DFT results

Task: estimate the r2SCAN meta-GGA result for TaIn3O7 (P-1, #2).
Answer: elastic stiffness C11 292 GPa, elastic stiffness C12 135 GPa, elastic stiffness C13 120 GPa, elastic stiffness C22 280 GPa, elastic stiffness C23 114 GPa and elastic stiffness C33 264 GPa

Task: estimate the r2SCAN+rVV10 result for AgSbP2S6 (P-1, #2).
Answer: elastic stiffness C45 1.3 GPa, elastic stiffness C46 -2.2 GPa and elastic stiffness C56 9.3 GPa